First-principles data

* AlSr3O4F (space group I4/mcm, #140): r²SCAN+rVV10 atomic volume 14 Å³/atom
* MoSi2O6 (space group C2/c, #15): r²SCAN+U (remark: without scattering by spins) lattice thermal conductivity along the a axis at 300 K from the Boltzmann transport equation with r2SCAN+U 4.25 W m-1 K-1, κ_lat,b (300 K, BTE, r²SCAN+U) 3.41 W m-1 K-1, κL along c at 300 K (r2SCAN+U, phonon BTE) 6.20 W m-1 K-1, lattice thermal conductivity along the most conductive direction at 300 K (BTE, r2SCAN+U) 6.32 W m-1 K-1, orientation-averaged κph at 300 K with all elements monoisotopic (Boltzmann transport, r2SCAN with a Hubbard U correction) 4.68 W m-1 K-1
* SnGa2O4 (space group Ama2, #40): HSE06, on the structure from r²SCAN optical dielectric constant ε∞ calculated with HSE06 3.74
* hafnium silicate (space group I4_1/amd, #141): r²SCANh, of the electrons alone, at long wavelengths refractive index anisotropy (Δn) 0.052, index of refraction (n) 1.892
* ZnPtO3 (space group R-3): r²SCAN+rVV10 highest principal lattice thermal conductivity (LTC) at 300 K from an r2SCAN phonon BTE calculation 15.50 W m-1 K-1
* Ga3AlP4 (space group P-43m), temperature: 300: HSE06 κph at 300 K along the most thermally conductive direction, from the BTE at the HSE06 level 62.93 W m-1 K-1, orientation-averaged phonon thermal conductivity at 300 K excluding phonon-isotope scattering (BTE with the HSE06 hybrid functional) 65.19 W m-1 K-1, 4ph share of the total scattering rate of heat-carrying phonons at 300 K (HSE06 phonon BTE) 8.8 %, cutoff MFP giving half of the total lattice thermal conductivity at 300 K by the BTE with the HSE06 hybrid functional 883.4 nm, κ_lat (a axis, 300 K, HSE06 BTE) 62.93 W m-1 K-1, κL along b at 300 K (BTE, HSE06) 62.93 W m-1 K-1
* InPO4·H2O (space group P-1, #2): BSE on r²SCAN oxygen K-edge XANES linear dichroic signal 2.20 Mb, energy of the first O K-edge peak below the conduction band minimum (BSE) -2.3 eV
* Fe8Mn (space group I4/mmm, #139), (310) surface: r2SCAN γ_surf 2.4 J/m²
* Y4GeS3 (space group Cmmm): r2SCAN density ρ 4.87 g/cc, formation energy ΔEcp relative to the most competing phases 17 meV atom⁻¹, cohesive energy Ec 5.67 eV atom⁻¹, N(EF) 0.30 per eV per atom
* Ag2CdSiTe4 (space group I-42m): r²SCAN with independent particles and HSE06's gap variation of the optical absorption onset with polarisation 0.25 eV, independent-particle electronic dielectric constant 8.57, theoretical maximum solar cell efficiency for a film 500 nm thick 29.7 %, α at λ = 589 nm 9.56 per μm
* stannum indium sulfide (space group R3m, #160): r²SCAN+rVV10 formation energy per atom -0.7 eV atom⁻¹
* GaMg4Na (space group Pmma, #51): r²SCAN, for the best-conducting or the mean polarisation first plasmon energy Ep (best-conducting or mean polarisation) 10.68 eV
* GaNb3N4 (space group Pm-3m), wavelength: 800, thickness: 10: PBEsol b* 18, chroma C* 19, solar absorptance of a flat surface 17 %, visible light transmittance of a film 10 nm thick 46 %, width of the energy window where the principal components of Re ε differ in sign 0.00 eV, difference in reflectivity between polarization directions at a wavelength of 800 nm 0 points
* CoSc3Ge3 (space group C2/m, #12): r2SCAN atomic volume 18 Å³/atom
* USr3N4 (space group Fmm2, #42): r2SCAN shear elastic modulus 46 GPa, elastic modulus (E) 118 GPa
* Cd2ZnTe3 (space group Cc): strained cells' stresses (r²SCAN+rVV10) longitudinal modulus used as AMSET input 68 GPa